monoclinic Sn2SiGeO6 in C2/m, No. 12; rev-vdW-DF2; electron band mass: 0.50 m0
monoclinic CaHOAt in C2/m, No. 12; r2SCAN; electron band mass: 0.26 m0
monoclinic TeO3 in C2/m, No. 12, free-standing 2D crystal, 2-layer-thick film; HSE06+D3; electron band mass: 0.42 m0
monoclinic Li2TlAsSe3S in Cm, No. 8; PBEsol; electron band mass: 0.85 m0
Ir4Bi3AsS4 in R3; PBEsol; electron band mass: 0.50 m0
monoclinic LaTaN2O in P2_1/m, No. 11; r2SCAN; electron band mass: 0.70 m0
Sr2Pb4I11Br in Pm; HSE06; electron band mass: 0.38 m0
hexagonal Ga5BN6 in P-62m, No. 189; HSE06; electron band mass: 0.29 m0
monoclinic In2MnZr2S6 in C2/m, No. 12; HISS (remark: not the ground state; doubtful); electron band mass: 0.64 m0
trigonal InSiS3 in P-31m, No. 162; LDA; electron band mass: 0.18 m0
GaAl4As4Sb in I-4m2; PBEsol; electron band mass: 0.11 m0
BaGa2Te4 in Cccm; r2SCAN; electron band mass: 0.27 m0
monoclinic Na3HClF in C2/m, No. 12; r2SCAN; electron band mass: 0.51 m0
cubic SrCaY4O8 in F-43m, No. 216; LAK; electron band mass: 0.47 m0
orthorhombic BeZn3Se2S2 in Cmm2, No. 35; OFR2; electron band mass: 0.20 m0
cubic NaCaP in F-43m, No. 216; r2SCAN; electron band mass: 0.66 m0
CaAlSiO4F in C2/c; r2SCAN; electron band mass: 0.49 m0
tetragonal Mg2HgZnSe4 in I-42m, No. 121; HSE06; electron band mass: 0.15 m0
InAl3As2Sb2 in P3m1; HSE03 (remark: doubtful: the gap is so narrow that the bands may be inverted); electron band mass: 0.14 m0
tetragonal AgZnPO4 in I-4, No. 82; LDA; electron band mass: 0.42 m0
monoclinic BiAs3Se6 in P2_1/m, No. 11; PBEsol; electron band mass: 0.14 m0
orthorhombic Cs2MgBr3Cl in Immm, No. 71; PBEsol; electron band mass: 0.37 m0
trigonal SrPtWO6 in P312, No. 149; HSE06 (remark: doubtful); electron band mass: 2.48 m0
Mg3SeTe2 in Cc; HSE06; electron band mass: 0.19 m0
Y5ScN6 in C2/m; r2SCAN (remark: doubtful); electron band mass: 0.21 m0
monoclinic Fe2BiSb3F16 in Cm, No. 8; r2SCAN (remark: doubtful); electron band mass: 4.75 m0
orthorhombic Mg2ZnHgSe2Te2 in Amm2, No. 38; PBEsol; electron band mass: 0.09 m0
CdI2-type HfSe2, free-standing 2D crystal, 2-layer-thick film; LDA; electron band mass: 0.32 m0
monoclinic Pb2CN2Br2 in C2/m, No. 12; GLLB-SC; electron band mass: 0.61 m0
monoclinic Cu2HgSiSSe3 in Cm, No. 8; r2SCAN; electron band mass: 0.09 m0
monoclinic PbCd3SeS3 in Cm, No. 8; PBEsol; electron band mass: 0.33 m0
trigonal TiMn2O6 in P-31m, No. 162; PBEsol (remark: not the ground state; doubtful); electron band mass: 2.65 m0